r2SCAN gives an O atom (bonded to 2 In and 2 Zn; 2.30 Å from the defect) at an O vacancy holding one H (charge -1; as H on metal; the missing O was bonded to 2 In and 2 Zn; nearest metals In at 1.6 Å, In at 1.9 Å, In at 2.5 Å, Zn at 2.5 Å and Zn at 2.8 Å) in amorphous In-Ga-Zn oxide (In:Ga:Zn = 5:1:6) (remark: not checked against measurements; a learned potential made the glass; it may ionize in a larger cell; metals trap two of the electrons, and in HSE06 such forms are almost never as stable as charge +1; includes a lasting rearrangement of the glass; without the cell's charged background, about 0.2 eV higher per unit of positive charge; with the core hole its sign may differ) an initial-state chemical shift of the O 1s binding energy from its mean in the defect-free film of 0.10 eV and an initial-state chemical shift of the O 1s XPS binding energy from the same atom's defect-free value of 0.24 eV. PBEsol gives the band of the C-H stretch of CH bonded to two C (5 modes per cell) at the reacting site after the step OH* + aniline → NHPh* + H2O on hydroxylated m-HfO2(-111) with 2.3 terminal and 2.3 bridging OH groups per nm² (in-plane cell area of 1.3 nm²) (remark: not checked against measurements; the product may have lower forms) an IR intensity per cell from the dynamic dipole normal to the surface of 7.1 km/mol. r²SCAN molecular dynamics gives one impact of a neutral 15 eV Ar atom on Cl-passivated 2×1 Si(100) surface with each dimer atom capped by a single Cl (incident along the normal, aimed at a point 0.1 Å from the highest atom, which is Cl, on a line that passes 0.10 Å from Cl 1.9 Å above the top and 0.67 Å from Si at the top, slab at 0 K) (remark: not checked against measurements; one trajectory, not a mean) a final kinetic energy of the scattered Ar atom of 0.38 eV, an energy ratio E_1/E_0 of the scattered Ar projectile of 2.5 %, a polar exit angle θ_f of scattered Ar, measured from the normal of 26 degrees and an Ar scattering angle on reflection (0 = undeflected) of 154 degrees. r²SCAN+rVV10 predicts that Mo_5/CoSi2(111) (bare, Si-Co-Si-terminated) (no reaction with the surface) (remark: this method missed its lab check; a larger cell may hold a lower, longer shape; rests on an intact structure that is metastable against reacting with the surface; the flat form isn't level) has an energy of the heaped or upright form less the flat-lying form of -0.07 eV. PBEsol gives polar orthorhombic (Pca21) Hf0.5Zr0.5O2 with Ca on 3.12% of the cation sites and compensating vacancies on 1.56% of the O sites ((111) film at -1% biaxial strain, one quasi-random Zr16Hf15CaO63 cell, uniform polarization reversal with the polar and spacer layers swapping roles) (remark: not checked against measurements) an energy barrier for polarization reversal of 51.9 meV per formula unit, an E_reversed − E_initial (dopants fixed in place) of 21.9 meV per formula unit and a spontaneous polarization P_s (half the switched charge along c) of 51.3 μC/cm2. B3LYP-D4/C-PCM gives the second intermediate in the aqueous cleavage of the Si-Si bond of SiHF2-SiH3 (a cluster model of silicon) by OH⁻ (3 further explicit waters, etchant at 1 mol/L, associative path; at this point: with the bond broken and a new group on the center) a length of the Si–Si bond to the leaving group of 4.143 Å, a new-bond length d(Si–O) of 1.597 Å and an angle θ between the newly formed bond and the bond to the leaving group (LG) of 90 degrees. r²SCAN+rVV10 gives erbium-doped tetragonal HfO2 (space group P42/nmc) with Er on 6.25% of its cation sites and compensating vacancies on 1.56% of its O sites (ε_xx = ε_yy = 0% referred to the polar phase's (111) plane, this phase's own lowest-energy orientation, one SQS realization, Hf30Er2O63) (remark: the tetragonal cell is distorted, and is tetragonal only on average) an effective CN of Er of 7.5, a mean bond length of erbium atoms of 2.304 Å, an effective CN of Hf of 6.7, a mean bond length of hafnium atoms of 2.136 Å, an effective CN of O of 3.4 and a mean bond length of oxygen atoms of 2.145 Å. HSE06 predicts that Mo at the Li position (MoLi) in LiNbO3-type TaLiO3 (remark: less sure for a partly filled d or f shell; an unsure finite-size correction; the host's gap is unsure) has a (5+/4+) defect level above the top of the valence band of 2.31 eV and a (5+/4+) defect level below the bottom of the conduction band of 3.17 eV. HSE06 on r²SCAN geometries gives an O atom (bonded to 4 Zn; 3.58 Å from the defect) at an O vacancy (charge 0; the missing O was bonded to 2 Ga and 1 Zn; nearest metals Ga at 1.6 Å, Ga at 1.6 Å, Zn at 2.9 Å, Zn at 3.4 Å and Zn at 3.4 Å) in amorphous Ga-Zn oxide (Ga:Zn = 1:2) (remark: such values missed their lab check; a learned potential made the glass; includes a lasting rearrangement of the glass) a ¹⁷O quadrupolar coupling constant C_Q of -1.93 MHz. HSE06 predicts that Ir at the Si position (IrSi) in quartz (SiO2) in P3_221, No. 154 (charge 0, spin 3/2, about C1 symmetry, nucleus: O with 2 Si at 1.60 to 1.61 Å, 4.1 Å from the atom with the most spin) has an isotropic ¹⁷O HFCC of -1.04 MHz, an anisotropic part b of the ¹⁷O hyperfine interaction (A∥ = a_iso + 2b) of -0.73 MHz, a ¹⁷O NQCC of -5.23 MHz, an asymmetry parameter η of 0.33, an atomic spin population (Voronoi partitioning) of 0.011 electrons and a spin-up minus spin-down p occupation in the atom's PAW sphere of 0.009 electrons. r2SCAN gives Sn on In's site with added H near the interface of amorphous Al2O3 on amorphous In3GaZn2O8 (2.4 Å into the amorphous In3GaZn2O8 from interface 1) (remark: one site in one model; not checked against measurements) a hydrogen binding energy with respect to interstitial H 5.3 Å into amorphous In3GaZn2O8 (positive = bound), Fermi level at the valence-band maximum of amorphous In3GaZn2O8 of -0.54 eV, a binding energy (positive if bound) relative to interstitial H 5.3 Å into the amorphous In3GaZn2O8, Fermi level at mid-gap of amorphous In3GaZn2O8 of -0.54 eV and a binding energy (positive if bound) relative to interstitial H 5.3 Å into the amorphous In3GaZn2O8, Fermi level at the CBM of amorphous In3GaZn2O8 of -0.54 eV. scalar-relativistic Hartree-Fock predicts that the isolated neutral H–Ni diatomic system (lowest-energy electronic solution found, head-on encounter, energy as E_CM) (remark: not checked against measurements) has a distance of closest approach at 1 eV of 1.163 Å, a distance of closest approach at 3 eV of 1.037 Å, a distance of closest approach at 10 eV of 0.819 Å, a distance of closest approach at 30 eV of 0.613 Å, a distance of closest approach at 100 eV of 0.4216 Å and a distance of closest approach at 300 eV of 0.2819 Å. LAK ΔSCF on r²SCAN geometries gives an O atom (neighbours Zn at 1.93 Å (which has 4 O), Zn at 2.04 Å (4 O), Zn at 2.09 Å (5 O), In at 2.13 Å (5 O); 2.58 Å from the defect) at an O vacancy holding one H (charge +1; as H on metal; the missing O was bonded to 2 In, 1 Ga and 1 Zn; nearest metals Ga at 2.0 Å, In at 2.3 Å, Zn at 2.3 Å, In at 2.4 Å and Zn at 3.3 Å) in InGaZnO4 (amorphous) (remark: not checked against measurements; a learned potential made the glass; without the cell's charged background, about 0.2 eV higher per unit of positive charge) an E_B(O 1s) − ⟨E_B(O 1s, defect-free film)⟩ of 0.40 eV. HSE06 gives a vacancy–Ga defect pair (VO–GaHf) in ZrHfO4 in Pc, No. 7 (atomically ordered alloy, global-minimum geometry for each charge state q) (remark: not checked against measurements) a formation energy change ΔE_form at the VBM for defect charge +1 and a -1.5% hydrostatic change in cell volume of -71 meV, a formation energy change ΔE_form at the VBM for defect charge +1 and a +1.5% hydrostatic change in cell volume of 51 meV, an E_form(ε_biax = -2%) − E_form(ε_biax = 0), (001) plane, q = +1, E_F = E_V of -247 meV, an E_form(ε_biax = +2%) − E_form(ε_biax = 0), (001) plane, q = +1, E_F = E_V of 84 meV, a strain-induced shift in formation energy for charge state q = +1 with E_F at the valence band maximum, uniaxial stress along [100], ε = -1% of -27 meV and a strain-induced shift in formation energy for charge state q = +1 with E_F at the valence band maximum, uniaxial stress along [100], ε = +1% of 9 meV. rev-vdW-DF2 predicts that surface-bound C2H4 on silicon-terminated TaSi2(10-12) (remark: this method missed its lab check) has an E_ad (negative = bound) of -1.06 eV and an E_f (vs. CH4(g), H2(g)) of 1.30 eV. rev-vdW-DF2 gives the decomposition of surface-bound Ti(CH3)Cl2 to surface-bound TiCl2 and CH3 on silicon-terminated C54-TiSi2(111) (remark: this method missed its lab check; a pose that displaces a surface atom is lower) an intrinsic activation energy of the surface step, from the adsorbed reactant of 0.06 eV.